Simulation summary

[r2SCAN+rVV10] C4H6Ag2F6O7S2 (space group P-1): elastic constant C24 = 0.2 GPa, elastic constant C25 = 1.6 GPa, elastic constant C26 = -4.3 GPa, elastic constant C34 = -1.6 GPa, elastic constant C35 = 1.7 GPa, elastic constant C36 = 1.5 GPa
[r2SCAN meta-GGA] SrBaSi₄ (space group Pnma, No. 62): elastic constant C44 = 21.0 GPa, elastic constant C55 = 26.9 GPa, elastic constant C66 = 23.8 GPa